DFT results

1. RuB (I41md), (110) surface, 4.0 Å film: optPBE-vdW (remark: doubtful: it includes the strain energy of another functional's geometry) E<sub>surf</sub> 3.09 J/m²
2. Th<sub>2</sub>Ge (I4/mcm), (101) face, slab thickness = 4.6 Å: DFT (r2SCAN) E<sub>surf</sub> 1.30 J/m²
3. Sc<sub>2</sub>InSe (P6<sub>3</sub>/mmc), (11-20) face, slab thickness = 7.3 Å: PET-OMAD-S (machine-learned potential) E<sub>surf</sub> 0.99 J/m²
4. Nb2Ni (I4/mcm), (101) surface, 11.4 Å film: DFT (LDA) (remark: doubtful: it includes the strain energy of another functional's geometry) E<sub>surf</sub> 2.82 J/m²
5. Au<sub>4</sub>Cu<sub>3</sub> (I4/mmm), (100) face, slab thickness = 7.3 Å: EAM (force field) E<sub>surf</sub> 1.50 J/m²
6. BaMgGa<sub>3</sub> (I-4m2), (100) face, slab thickness = 11.3 Å: hybrid DFT (HSE06) (remark: doubtful: it includes the strain energy of another functional's geometry) E<sub>surf</sub> 0.79 J/m²
7. radium difluoride (Fm-3m), (110) face, slab thickness = 11.2 Å: r2SCAN+D4+SOC E<sub>surf</sub> 0.51 J/m²
8. Al3BN2P2 (P3m1), (11-20) surface, 6.6 Å film: DFT (r2SCAN) E<sub>surf</sub> 0.67 J/m²
9. Ti<sub>2</sub>SnN (P6<sub>3</sub>/mmc), (11-20) face, slab thickness = 6.3 Å: DFT (r2SCAN) E<sub>surf</sub> 1.59 J/m²
10. La<sub>5</sub>YIn<sub>6</sub> (Immm), (001) face, slab thickness = 8.2 Å: DFT (r2SCAN) E<sub>surf</sub> 0.85 J/m²
11. Hf<sub>2</sub>PdCu (P4/mmm), (110) face, slab thickness = 4.6 Å: PET-MAD-S 1.6 (machine-learned potential) E<sub>surf</sub> 1.73 J/m²
12. Ba<sub>3</sub>Zn<sub>4</sub>Ge<sub>2</sub> (C2/m), (110) face, slab thickness = 12.4 Å: DFT (r2SCAN) E<sub>surf</sub> 0.79 J/m²
13. SrNiAl<sub>2</sub> (R3m), (11-20) face, slab thickness = 8.4 Å: PET-OMat-S (machine-learned potential) E<sub>surf</sub> 0.91 J/m²
14. RhPt (P4/nmm), (101) face, slab thickness = 10.2 Å: rev-vdW-DF2 (remark: doubtful: it includes the strain energy of another functional's geometry) E<sub>surf</sub> 2.45 J/m²
15. VSn<sub>2</sub> (P6<sub>4</sub>22), (0001) face, slab thickness = 9.7 Å: PET-OMat-S (machine-learned potential) E<sub>surf</sub> 0.70 J/m²
16. VWSn (I4/mmm), (101) face, slab thickness = 12.5 Å: hybrid DFT (HSE06) (remark: doubtful: it includes the strain energy of another functional's geometry) E<sub>surf</sub> 2.12 J/m²
17. Ta<sub>4</sub>MoC<sub>4</sub> (I4/m), (100) face, slab thickness = 6.9 Å: PET-OMAD-S (machine-learned potential) E<sub>surf</sub> 2.79 J/m²
18. YScAu<sub>2</sub>Ge<sub>2</sub> (P3m1), (11-20) face, slab thickness = 8.7 Å: r2SCAN+D3(BJ)+SOC (remark: doubtful: it includes the strain energy of another functional's geometry) E<sub>surf</sub> 1.64 J/m²
19. Fe<sub>11</sub>Si (Cmmm), (010) face, slab thickness = 11.8 Å: MACE-MPA-0 (machine-learned potential) E<sub>surf</sub> 2.50 J/m²
20. zirconium(IV) fluoride (P2<sub>1</sub>/c), (001) face, slab thickness = 11.5 Å: hybrid DFT (HSE06) E<sub>surf</sub> 0.53 J/m²
21. Hf<sub>2</sub>WTiC<sub>4</sub> (R3m), (11-20) face, slab thickness = 4.7 Å: hybrid DFT (HSE06) (remark: doubtful: it includes the strain energy of another functional's geometry) E<sub>surf</sub> 3.69 J/m²
22. SrZnBiSb (I4/mmm), (100) face, slab thickness = 11.2 Å: DFT (r2SCAN) (remark: doubtful: the cell's symmetry or starting geometry may have kept it from a lower structure) E<sub>surf</sub> 0.61 J/m²
23. Au<sub>5</sub>Ag<sub>6</sub>Zn (Immm), (001) face, slab thickness = 18.1 Å: BEEF-vdW (remark: doubtful: it includes the strain energy of another functional's geometry) E<sub>surf</sub> 0.79 J/m²
24. Ta<sub>3</sub>NbV (C2/m), (100) face, slab thickness = 6.6 Å: DFT (LDA) (remark: doubtful: it includes the strain energy of another functional's geometry) E<sub>surf</sub> 3.12 J/m²